With r²SCAN+D3(BJ)-ATM+SOC, we obtain for a (11-20) slab of HLuTe (space group P-6m2, no. 187) (slab thickness = 5.8 Å) a surface energy σ of 1.03 J m⁻².
With optPBE-vdW, we obtain for LaCrCl3F3 (space group Fmm2) (remark: doubtful) a hole conductivity effective mass (directional harmonic mean) of 4.277 m₀.
Calculations on O3TiV (space group P2_1/m, no. 11) with HSE yield a maximum site-projected spin moment of 0.296 Bohr magnetons.
With HSE, we obtain for a (100) slab of Ga3NbTi4 (space group I4/mcm, no. 140) (slab thickness = 10.1 Å) (remark: doubtful: it includes the strain energy of another functional's geometry) a surface energy σ of 2.12 J m⁻².